Simulation summary

ordered SnTe0.25S1.75 (P3m1, #156), 2D sheet, layer count 2; LDA (remark: doubtful); conduction band minimum below the vacuum level: 5.88 eV